Simulation summary

Q³ α-cristobalite SiO<sub>2</sub>(101) surface (4.9 SiOH nm⁻²), band of the Hf-O stretch of OH bonded to Hf (the highest in wavenumber of 3 such; one mode per cell) at the reacting site after the step O-HfCl(OH)2* + H2O → O-Hf(OH)3* + HCl (earlier: HfCl4 binds at O-H and loses Cl as HCl, then H2O replaces the grafted group's Cl with OH, releasing HCl (twice)), cell area 1.6 nm²; r2SCAN+rVV10 (remark: such values missed their lab check in r2SCAN+rVV10; the product may have lower forms; less sure, as it couples to atoms that were held); ω<sub>harm</sub>: 698 cm⁻¹; harmonic band position after H → D exchange: 679 cm⁻¹
H<sub>2</sub>O* → OH* + H* on Cp-precovered Rh(211) (1.7 Cp/nm²), surface cell area 1.78 nm²; optB88-vdW//rev-vdW-DF2 (remark: the same calculation in rev-vdW-DF2 missed its lab check on clean surfaces' barriers; the search may have missed a lower arrangement of the layer); transition-state energy relative to the adsorbed reactant: 0.72 eV; reverse reaction barrier with respect to separately adsorbed products: 1.22 eV